Simulation summary

L12 Al₃Sc Σ5 (310)[001] STGB containing Ti substituted for Al, 1.89 solute atoms per nm² by DFT (LDA) (remark: the functionals differ on the solute's moment) → Ti dopant magnetic moment 0.00 μB
bare tungsten(110), reaction HBpin → B(pin)* + H* (HBpin = pinacolborane), 1.13 nm² cell by optB88-vdW//r²SCAN+rVV10 (remark: r2SCAN+rVV10 missed its lab check on barriers) → activation barrier relative to the adsorbed state 0.10 eV, apparent barrier (transition state vs. separated reactants) -1.71 eV
substitution step from [WO(OH)₃(H₂O)₂] + HF to [WOF(OH)₂(H₂O)₂] + H₂O in water by ωB97M-V/SMD//B3LYP-D4 with 12 explicit outer waters (remark: not checked against measurements, and ωB97M-V/SMD's mean absolute error on binding constants is 1.8 log units) → decadic logarithm of Keq at 25 °C 4.7, standard molar Gibbs energy of reaction at 25 °C -26.6 kJ/mol
HCOOH adsorbed on Mo(110) by detailed balance with unit sticking on r²SCAN+rVV10//rev-vdW-DF2 (remark: the same calculation in rev-vdW-DF2 missed its lab check on binding energies) → common logarithm of the desorption rate coefficient k_des in s⁻¹ at 200 °C -2.5, common logarithm of the desorption rate coefficient k_des in s⁻¹ at 300 °C 1.0, common logarithm of the desorption rate coefficient k_des in s⁻¹ at 400 °C 3.5
dissociative ionization of gaseous VO(NH₂) by electron impact to give VO + NH₂⁺ + 2 e⁻ by CCSD(T)//ωB97X-D3(BJ) (remark: not checked against measurements; some of this molecule's thresholds have a large triples correction) → 0 K thermochemical threshold energy 14.53 eV
gas-phase dissociative electron attachment e⁻ + GeCl3(StBu) → GeCl3⁻ + StBu by r²SCAN-D4//ωB97X-D3(BJ) (remark: not checked against measurements) → 0 K thermochemical threshold energy -0.79 eV
orthorhombic Pca2₁ HfO₂, (011) film at -2% biaxial strain, lowest unconstrained path found for polarization reversal in 32 formula units by HSE06 on r²SCAN+rVV10 geometries (remark: not checked against measurements; the path passes a structure below both polar states) → polarization switching barrier 25.2 meV per formula unit
electron-induced dipolar dissociation of gaseous TiF₂(OH) into TiF₂⁺ and OH⁻ by PBE0-D3(BJ)//ωB97X-D3(BJ) (remark: not checked against measurements) → 0 K thermochemical threshold energy 11.37 eV
clean C54-TiSi₂(001), surface Si atom (bonded to 2 Si and 4 Ti, and to C of the adsorbate; level with the adsorbate-free surface's top heavy atom) beside reacted hexafluorobutadiene (split into C4F3 (on Si and Ti) and 3 × F (on Ti)), coverage 0.64 per nm² by r²SCAN+rVV10 (remark: the thin slab distorts; the surface is metastable, as it has a lower form; other products may be lower) → d_min(Si–Si) 2.54 angstrom, largest bond length d(Si–Si) 2.58 angstrom, shortest Si–Ti bond length 2.57 angstrom, distance from Si to its farthest bonded Ti neighbor 2.97 angstrom, surface–adsorbate Si–C bond length 1.89 angstrom
gas-phase dissociative ionization e⁻ + HfF4(thf) → HfF3(thf) + F⁺ + 2 e⁻, thf: tetrahydrofuran by PBE0-D3(BJ)//ωB97X-D3(BJ) (remark: not checked against measurements) → 0 K thermochemical threshold energy 24.27 eV
amorphous InGaZnO4 (cooled at 270 K/ps), O atom (bonded to 1 Ga and 3 Zn; 3.44 Å from the defect) at interstitial H (charge +1; as a hydroxyl; nearest metals Zn at 2.2 Å, Ga at 2.4 Å, Zn at 2.6 Å, Zn at 2.7 Å and In at 2.7 Å) by LAK on r²SCAN geometries (remark: such values missed their lab check; a learned potential made the glass) → ¹⁷O quadrupole coupling C_Q (eQV_zz/h) -1.20 MHz
near-interfacial nitrogen vacancy in the SiO₂/GaN(11̄00) system, 3.4 Å into the GaN from interface 2, at a site bonded to 4 Ga, Fermi level at the VBM of GaN, against N2 molecules by HISS (remark: one site in one model; not checked against measurements) → ΔHf (q = +3) -0.71 eV, ΔHf (q = +2) 0.26 eV, ΔHf (q = +1) 1.13 eV, ΔHf (q = 0) 4.59 eV, ΔHf (q = -1) 8.18 eV
amorphous Si3N4 with 4.3 NH2 and 4.3 NH per nm², reaction N-H* + TiBr4 → N-TiBr3* + HBr, 1.16 nm² cell by optB88-vdW//r²SCAN+rVV10 (remark: not checked against measurements; its edge-sharing tetrahedra may be unusually reactive; one patch of a glass that a learned potential made; the slab has a lower form) → ΔE_rxn (separated reactants → separated products) -0.40 eV
amorphous SiBCN network in which 8% of the atoms are hydrogen (simulation cell Si₂₈B₂₄N₅₄C₈H₁₀), reaction Si-N + H2O → Si-OH + H-N of one molecule with one Si-N bond, at one 1.72 Å bond picked as typical, with the attacked Si bonded to 3 N and 1 C, and the leaving N to 1 B and 2 Si at angles of 108° and 117° to the bond by transition-state theory on r²SCAN+rVV10 (remark: not checked against measurements; the glass is a bond-switching model; other bonds change too; this glass's gap and easiest reactions may be those of defects; may be several orders of magnitude too high; the attacked bond doesn't fully break; no tunnelling or back reaction) → log10 of the number of reactions per bond per second at 25 °C when equilibrated with the gas at 1 bar -49.3
the gas-phase dissociative electron attachment e⁻ + SiH2(SiMe3) → SiH(SiMe3) + H⁻ by ωB97M-V//ωB97X-D3(BJ) (remark: not checked against measurements) → 0 K thermochemical threshold energy 2.26 eV
gas-phase dissociative ionization e⁻ + Ru(NMe2)3 → Ru(NMe2)2⁺ + NMe2 + 2 e⁻ by B2GP-PLYP-D3(BJ)//ωB97X-D3(BJ) (remark: not checked against measurements; spin-contaminated) → 0 K thermochemical threshold energy 9.42 eV